We ran DFT-PBEsol on ordered PtNiGe₀.₇₅Si₁.₂₅ (Pm) and found that its lattice constant a is 5.416 Å, its lattice constant b is 3.500 Å, its lattice constant c is 11.71 Å and its β of the conventional cell is 90.39 °.

When NbTi₃O₈ (P2/m) is calculated with DFT-PBE, the lattice constant a is 4.705 Å, the lattice constant b is 2.983 Å and the lattice constant c is 9.420 Å.

When TaMoSe₃Te (P3m1) is calculated with PBE+D3(BJ), the lattice constant a is 3.395 Å and the lattice constant c is 12.94 Å.

We ran DFT (LDA) on TaW₅ (P2/m) and found that its lattice constant a is 2.737 Å, its lattice constant b is 4.466 Å, its lattice constant c is 7.733 Å, its density is 19.33 g/cm³, its mean distance to the nearest neighbour is 2.709 Å and its β of the conventional cell is 90.07 °.

When a sheet of HfS2 is calculated with DFT-PBEsol, the lattice constant a is 3.597 Å, the mean distance to the nearest neighbour is 2.533 Å, the height between the outermost atoms is 2.900 Å and the mean distance from S to its 3 nearest neighbours is 2.533 Å.

When lithium aluminum disulfide (LiAlS₂) (R3m) is calculated with DFT-PBE, the lattice constant a is 3.796 Å, the lattice constant c is 19.48 Å, the density is 2.008 g/cm³, the mean distance to the nearest neighbour is 2.247 Å and the mean distance from S to its 4 nearest neighbours is 2.365 Å.

We ran PBE+D3(BJ) on YBi₂SbS₆ (Cm) and found that its lattice constant a is 18.25 Å, its lattice constant b is 3.949 Å, its lattice constant c is 6.954 Å and its β of the conventional cell is 96.68 °.

We ran PBE+D3(BJ) on N substituting for O (site 2 of 2) in CrAlO2Cl2 (Pmm2) (25% N) and found that its lattice constant a is 3.158 Å, its lattice constant b is 3.819 Å, its lattice constant c is 7.753 Å, its mean distance from the doped site to its 4 nearest neighbours is 1.936 Å and its change in volume per atom is 0.206 %.